DFT results

| Compound | Space group | Theory | Volume [Å³/atom] |
|---|---|---|---|
| hexagonal AgPb3 | No. 194 | MACE-MPA-0 (machine-learned potential) | 28.4 |